Simulation summary

1. Er3Rh2In3 (P-62m), (30-31) surface: DFT (r2SCAN) surface energy 1.24 J/m²
2. MnGeN2 (Pna21), interstitial Si: DFT (r2SCAN) volume that one added Si atom takes up 19.6 Å³, change of the cell's net moment with one Si atom added 0.00 μB
3. NbMnCo₂ (Fm-3m): DFT (r2SCAN) largest atomic moment 3.58 μB, magnetisation 1.33 T, size of the spin polarisation at Fermi level 87 %, lead of parallel spins over the best other order 99 meV per magnetic atom
4. MgHf₃Fe₈ (R3m): DFT (PBEsol) bulk modulus 179 GPa
5. Cu₂CdSiSeS₃ (Cm): r2SCAN+rVV10 volume 19.6 Å³ per atom
6. A-type dysprosium sesquioxide, Fe in an interstitial position (Feᵢ): r2SCAN, against HSE06's band edges (remark: 4f levels left out) defect's donor level, below the conduction-band bottom 1.22 eV, defect's deepest level, from the nearer band edge 2.52 eV
7. Ru₁₅GeB₂₄ (P3m1): DFT (r2SCAN) magnetic moment 0.00 μB per atom
8. La₄Ge₃Sb (241) surface (Cmmm): DFT (r2SCAN) surface energy 0.61 J/m²